## amorphous Al2O3 with 7.2 OH per nm², reaction O-H* + Mo(NtBu)2(NMe2)2 → O-Mo(NtBu)(NHtBu)(NMe2)2* (Mo(NtBu)2(NMe2)2 = bis(tert-butylimido)bis(dimethylamido)molybdenum), 2.22 nm² cell, gas at 10 Pa
transition-state theory on r²SCAN+rVV10 results
remark: this method missed its lab check on sticking probabilities; a lower path may exist; a proton moves first, over the path's highest saddle; includes a surface proton's move; one patch of a glass that a learned potential made; the product can fall back, so it assumes a further step that takes 1 s; the product is barely a minimum; the slab has a lower form
common logarithm of the net per-site reaction rate in s⁻¹ at 150 °C, competition from other reactions ignored: -0.4
common logarithm of the net per-site reaction rate in s⁻¹ at 250 °C, competition from other reactions ignored: -4.1
common logarithm of the net per-site reaction rate in s⁻¹ at 350 °C, competition from other reactions ignored: -6.7
common logarithm of the net per-site reaction rate in s⁻¹ at 450 °C, competition from other reactions ignored: -8.6

## amorphous HfO$_2$ film surface with an areal OH density of 6.7/nm², reaction O-H* + HfCp(OMe)3 → O-Hf(C5H5)(OMe)2* + MeOH (HfCp(OMe)3 = (cyclopentadienyl)trimethoxohafnium) at a full inhibitor layer of bis(dimethylamino)dimethylsilane (bound by SiMe2(NMe2)2 + H* → SiC4H12N* + C2H7N; 1.7 per nm²), lateral cell area 1.19 nm², under 10 Pa of gas
transition-state theory on optB88-vdW//r²SCAN+rVV10 results
remark: not checked against measurements; from a constrained structure, not a true saddle; includes a rearrangement of the surface; one patch of a glass that a learned potential made; the top may be a constrained point on the way into the layer; with estimated vibrations
common logarithm of the net per-site reaction rate in s⁻¹ at 150 °C, competition from other reactions ignored: -6.0
common logarithm of the net per-site reaction rate in s⁻¹ at 250 °C, competition from other reactions ignored: -6.4
common logarithm of the net per-site reaction rate in s⁻¹ at 350 °C, competition from other reactions ignored: -6.6

## bare Ru(0001) surface, reaction Hf(NMe2)4 → Hf(NMe2)3* + NMe2* (Hf(NMe2)4 = tetrakis(dimethylamido)hafnium) at a full inhibitor layer of acetylacetone (enol) (bound by Hacac → C5H7O2* + ½ H2; 2.5 per nm²), less one molecule per cell,, lateral cell area 1.57 nm², under 10 Pa of gas
transition-state theory on optB88-vdW//r²SCAN+rVV10 results
remark: not checked against measurements; from a constrained structure, not a true saddle; other bonds change too; the inhibitors move aside, over an unknown barrier; the product can fall back, so it assumes a further step that takes 1 s; with estimated vibrations
common logarithm of the net per-site reaction rate in s⁻¹ at 150 °C, competition from other reactions ignored: -19.0
common logarithm of the net per-site reaction rate in s⁻¹ at 250 °C, competition from other reactions ignored: -19.2
common logarithm of the net per-site reaction rate in s⁻¹ at 350 °C, competition from other reactions ignored: -19.3

## a-Si$_3$N$_4$ with 4.3 NH$_2$/nm² and 4.3 NH/nm², reaction N-H* + Ru(tmm)(CO)3 → N-Ru(CO)3(tmm·H)* (Ru(tmm)(CO)3 = tricarbonyl(trimethylenemethane)ruthenium) at a full inhibitor layer of dichlorodimethylsilane (bound by SiMe2Cl2 + H* → SiC2H6Cl* + HCl; 2.6 per nm²), lateral cell area 1.16 nm², under 10 Pa of gas
transition-state theory on rev-vdW-DF2//r²SCAN+rVV10 results
remark: not checked against measurements; from a constrained structure, not a true saddle; its edge-sharing tetrahedra may be unusually reactive; one patch of a glass that a learned potential made; the product can fall back, so it assumes a further step that takes 1 s; the slab has a lower form; with estimated vibrations
common logarithm of the net per-site reaction rate in s⁻¹ at 150 °C, competition from other reactions ignored: -39.9
common logarithm of the net per-site reaction rate in s⁻¹ at 250 °C, competition from other reactions ignored: -34.9
common logarithm of the net per-site reaction rate in s⁻¹ at 350 °C, competition from other reactions ignored: -31.5

## fluorine-terminated TiN(111) with fluorine on every site that the next nitrogen layer would occupy, reaction Ru(tmm)(CO)3 → Ru(tmm)(CO)2* + CO (Ru(tmm)(CO)3 = tricarbonyl(trimethylenemethane)ruthenium), lateral cell area 0.93 nm², under 10 Pa of gas
transition-state theory on optB88-vdW//r²SCAN+rVV10 results
remark: r2SCAN+rVV10 missed its lab check on sticking probabilities; a higher saddle may lie on the way
common logarithm of the net per-site reaction rate in s⁻¹ at 150 °C, competition from other reactions ignored: -14.7
common logarithm of the net per-site reaction rate in s⁻¹ at 250 °C, competition from other reactions ignored: -11.7
common logarithm of the net per-site reaction rate in s⁻¹ at 350 °C, competition from other reactions ignored: -9.7
common logarithm of the net per-site reaction rate in s⁻¹ at 450 °C, competition from other reactions ignored: -8.1

## bare Mo(110) surface, reaction SiMe3Cl → SiMe3* + Cl* (SiMe3Cl = chlorotrimethylsilane), lateral cell area 1.12 nm², under 10 Pa of gas
transition-state theory on r²SCAN+rVV10 results
remark: this method missed its lab check on sticking probabilities
common logarithm of the net per-site reaction rate in s⁻¹ at 150 °C, competition from other reactions ignored: 4.3
common logarithm of the net per-site reaction rate in s⁻¹ at 250 °C, competition from other reactions ignored: 3.8
common logarithm of the net per-site reaction rate in s⁻¹ at 350 °C, competition from other reactions ignored: 3.4
common logarithm of the net per-site reaction rate in s⁻¹ at 450 °C, competition from other reactions ignored: 3.0

## amorphous SiO$_2$ film surface with an areal OH density of 4.1/nm², reaction O-H* + Hf(MeCp)2Me2 → O-Hf(MeCp)2Me* + CH4 (Hf(MeCp)2Me2 = dimethylbis(methylcyclopentadienyl)hafnium) at a full inhibitor layer of bis(dimethylamino)dimethylsilane (bound by SiMe2(NMe2)2 + H* → SiC4H12N* + C2H7N; 2.1 per nm²), lateral cell area 1.45 nm², under 10 Pa of gas
transition-state theory on r²SCAN+rVV10 results
remark: not checked against measurements; one patch of a glass that a learned potential made; the slab has a lower form; with estimated vibrations
common logarithm of the net per-site reaction rate in s⁻¹ at 150 °C, competition from other reactions ignored: -11.6
common logarithm of the net per-site reaction rate in s⁻¹ at 250 °C, competition from other reactions ignored: -10.0
common logarithm of the net per-site reaction rate in s⁻¹ at 350 °C, competition from other reactions ignored: -8.9

## bare Cu(111) surface, reaction CF3C2H4SH → C3H4F3S* + H* (by S-H scission), lateral cell area 0.88 nm², under 10 Pa of gas
transition-state theory on r²SCAN+rVV10 results
remark: this method missed its lab check on sticking probabilities; assumes that the H is carried off
common logarithm of the net per-site reaction rate in s⁻¹ at 150 °C, competition from other reactions ignored: 4.4
common logarithm of the net per-site reaction rate in s⁻¹ at 250 °C, competition from other reactions ignored: 4.3
common logarithm of the net per-site reaction rate in s⁻¹ at 350 °C, competition from other reactions ignored: 4.1
common logarithm of the net per-site reaction rate in s⁻¹ at 450 °C, competition from other reactions ignored: 3.8

## amorphous InGaZnO$_4$ film surface with an areal OH density of 6.9/nm², reaction O-H* + HfCl4 → O-HfCl3* + HCl at a full inhibitor layer of aniline (bound by aniline + OH* → C6H6N* + H2O; 4.3 per nm²), less one molecule per cell,, lateral cell area 1.16 nm², under 10 Pa of gas
transition-state theory on optB88-vdW//r²SCAN+rVV10 results
remark: not checked against measurements; from a constrained structure, not a true saddle; one patch of a glass that a learned potential made; the slab has a lower form; with estimated vibrations
common logarithm of the net per-site reaction rate in s⁻¹ at 150 °C, competition from other reactions ignored: 2.1
common logarithm of the net per-site reaction rate in s⁻¹ at 250 °C, competition from other reactions ignored: 2.0
common logarithm of the net per-site reaction rate in s⁻¹ at 350 °C, competition from other reactions ignored: 1.4

## w-CoO(0001) with a bridging OH density of 5.7 × 10¹⁴ cm⁻² (Co native oxide model), reaction O-H* + RuCp2 → O-Ru(C5H5)* + CpH (RuCp2 = bis(cyclopentadienyl)ruthenium), lateral cell area 1.40 nm², under 10 Pa of gas
transition-state theory on HSE06-D3(BJ)//r²SCAN+rVV10 results
remark: r2SCAN+rVV10 missed its lab check on sticking probabilities; with estimated vibrations
common logarithm of the net per-site reaction rate in s⁻¹ at 150 °C, competition from other reactions ignored: -16.8
common logarithm of the net per-site reaction rate in s⁻¹ at 250 °C, competition from other reactions ignored: -13.5
common logarithm of the net per-site reaction rate in s⁻¹ at 350 °C, competition from other reactions ignored: -11.2
common logarithm of the net per-site reaction rate in s⁻¹ at 450 °C, competition from other reactions ignored: -9.5

## bare W(110), reaction [C4H11O3P]* + Ru(tmm)(CO)3 → [C4H11O3P]Ru(tmm)(CO)2* + CO (Ru(tmm)(CO)3 = tricarbonyl(trimethylenemethane)ruthenium) at a full inhibitor layer of butylphosphonic acid (bound by BuPO3H2 → PC4H10O3* + ½ H2; 5.4 per nm²), less one molecule per cell,, 1.48 nm² cell, gas at 10 Pa
transition-state theory on optB88-vdW//r²SCAN+rVV10 results
remark: not checked against measurements; a structure isn't fully relaxed; from a constrained structure, not a true saddle; the final products' energy is unknown; the reference layer relaxed to a lower form; with estimated vibrations
common logarithm of the net per-site reaction rate in s⁻¹ at 150 °C, competition from other reactions ignored: -41.9
common logarithm of the net per-site reaction rate in s⁻¹ at 250 °C, competition from other reactions ignored: -34.5
common logarithm of the net per-site reaction rate in s⁻¹ at 350 °C, competition from other reactions ignored: -29.5

## H-terminated Si(100)-(2×1), one H per surface dimer atom, reaction PCl3 → PCl2* + Cl*, lateral cell area 1.18 nm², under 10 Pa of gas
transition-state theory on r²SCAN+rVV10 results
remark: this method missed its lab check on sticking probabilities; with estimated vibrations
common logarithm of the net per-site reaction rate in s⁻¹ at 150 °C, competition from other reactions ignored: -14.8
common logarithm of the net per-site reaction rate in s⁻¹ at 250 °C, competition from other reactions ignored: -12.0
common logarithm of the net per-site reaction rate in s⁻¹ at 350 °C, competition from other reactions ignored: -10.1
common logarithm of the net per-site reaction rate in s⁻¹ at 450 °C, competition from other reactions ignored: -8.7

## Cu$_2$O(100) with a bridging OH density of 5.6 nm⁻², as a model of the native oxide on Cu, reaction SiMe3(NMe2) → SiMe3* + NMe2* (with further changes of bonds; SiMe3(NMe2) = (dimethylamino)trimethylsilane), lateral cell area 1.43 nm², under 10 Pa of gas
transition-state theory on r²SCAN+rVV10 results
remark: this method missed its lab check on sticking probabilities; other bonds change too; with estimated vibrations
common logarithm of the net per-site reaction rate in s⁻¹ at 150 °C, competition from other reactions ignored: -8.8
common logarithm of the net per-site reaction rate in s⁻¹ at 250 °C, competition from other reactions ignored: -7.4
common logarithm of the net per-site reaction rate in s⁻¹ at 350 °C, competition from other reactions ignored: -6.5
common logarithm of the net per-site reaction rate in s⁻¹ at 450 °C, competition from other reactions ignored: -6.0

## amorphous Ta$_2$O$_5$ film surface with an areal OH density of 4.7/nm², reaction O-H* + Mo(NMe2)4 → O-Mo(NMe2)3* + HNMe2 (with further changes of bonds; Mo(NMe2)4 = tetrakis(dimethylamido)molybdenum), lateral cell area 1.27 nm², under 10 Pa of gas
transition-state theory on optB88-vdW//r²SCAN+rVV10 results
remark: r2SCAN+rVV10 missed its lab check on sticking probabilities; a spin crossing wasn't calculated; its electronic state is in doubt; one patch of a glass that a learned potential made; other bonds change too; the path was followed in a higher electronic state; the slab has a lower form; with estimated vibrations
common logarithm of the net per-site reaction rate in s⁻¹ at 150 °C, competition from other reactions ignored: 4.2
common logarithm of the net per-site reaction rate in s⁻¹ at 250 °C, competition from other reactions ignored: 4.1
common logarithm of the net per-site reaction rate in s⁻¹ at 350 °C, competition from other reactions ignored: 3.7
common logarithm of the net per-site reaction rate in s⁻¹ at 450 °C, competition from other reactions ignored: 3.1

## amorphous WO$_3$ with an OH density of 4.1 nm⁻², as a model of native W oxide, reaction Hf(NO3)4 → Hf(NO3)3* + NO3*, lateral cell area 1.46 nm², under 10 Pa of gas
transition-state theory on r²SCAN+rVV10 results
remark: this method missed its lab check on sticking probabilities; one patch of a glass that a learned potential made; the product can fall back, so it assumes a further step that takes 1 s; the saddle covers only part of the step; with estimated vibrations
common logarithm of the net per-site reaction rate in s⁻¹ at 150 °C, competition from other reactions ignored: -1.0
common logarithm of the net per-site reaction rate in s⁻¹ at 250 °C, competition from other reactions ignored: -2.9
common logarithm of the net per-site reaction rate in s⁻¹ at 350 °C, competition from other reactions ignored: -4.7
common logarithm of the net per-site reaction rate in s⁻¹ at 450 °C, competition from other reactions ignored: -6.1

## bare Pt(111), reaction [C2H4O]H* + HfCl4 → [C2H4O]HfCl3* + HCl at a full inhibitor layer of ethanol (bound by EtOH → C2H5O* + ½ H2; 4.2 per nm²), 1.67 nm² cell, gas at 10 Pa
transition-state theory on optB88-vdW//r²SCAN+rVV10 results
remark: not checked against measurements; from a constrained structure, not a true saddle; the reference layer relaxed to a lower form; with estimated vibrations
common logarithm of the net per-site reaction rate in s⁻¹ at 150 °C, competition from other reactions ignored: -0.4
common logarithm of the net per-site reaction rate in s⁻¹ at 250 °C, competition from other reactions ignored: 1.9
common logarithm of the net per-site reaction rate in s⁻¹ at 350 °C, competition from other reactions ignored: 1.8

## amorphous MoO$_3$ with an OH density of 4.1 nm⁻², as a model of native Mo oxide, reaction MoF6 → MoF5* + F* (with one of the surface's OH pulled off it and onto the Mo, so that the unit has no bond to the surface), lateral cell area 1.46 nm², under 10 Pa of gas
transition-state theory on r²SCAN+rVV10 results
remark: this method missed its lab check on sticking probabilities; a product has no bond to the surface, and might desorb; from a constrained structure, not a true saddle; one patch of a glass that a learned potential made; the product can fall back, so it assumes a further step that takes 1 s; with estimated vibrations
common logarithm of the net per-site reaction rate in s⁻¹ at 150 °C, competition from other reactions ignored: -5.5
common logarithm of the net per-site reaction rate in s⁻¹ at 250 °C, competition from other reactions ignored: -6.8
common logarithm of the net per-site reaction rate in s⁻¹ at 350 °C, competition from other reactions ignored: -7.7
common logarithm of the net per-site reaction rate in s⁻¹ at 450 °C, competition from other reactions ignored: -8.4

## hydroxylated ($\bar{1}$11) surface of monoclinic ZrO$_2$, with 4.5 bridging OH groups per nm², reaction Ru(tmm)(CO)3 → Ru(tmm)(CO)2* + CO (Ru(tmm)(CO)3 = tricarbonyl(trimethylenemethane)ruthenium), lateral cell area 1.33 nm², under 10 Pa of gas
transition-state theory on ωB97M-V//r²SCAN+rVV10 results
remark: r2SCAN+rVV10 missed its lab check on sticking probabilities
common logarithm of the net per-site reaction rate in s⁻¹ at 150 °C, competition from other reactions ignored: -9.7
common logarithm of the net per-site reaction rate in s⁻¹ at 250 °C, competition from other reactions ignored: -8.0
common logarithm of the net per-site reaction rate in s⁻¹ at 350 °C, competition from other reactions ignored: -6.8
common logarithm of the net per-site reaction rate in s⁻¹ at 450 °C, competition from other reactions ignored: -6.0

## bare Co(0001) surface, reaction HfCl4 → HfCl3* + Cl* at a full inhibitor layer of 3-hexyne (bound by hexyne → C6H9* + ½ H2; 3.4 per nm²), less one molecule per cell,, lateral cell area 1.47 nm², under 10 Pa of gas
transition-state theory on r²SCAN+rVV10 results
remark: not checked against measurements; from a constrained structure, not a true saddle; the product can fall back, so it assumes a further step that takes 1 s; the top may be a constrained point on the way into the layer; with estimated vibrations
common logarithm of the net per-site reaction rate in s⁻¹ at 150 °C, competition from other reactions ignored: -2.9
common logarithm of the net per-site reaction rate in s⁻¹ at 250 °C, competition from other reactions ignored: -4.8
common logarithm of the net per-site reaction rate in s⁻¹ at 350 °C, competition from other reactions ignored: -6.0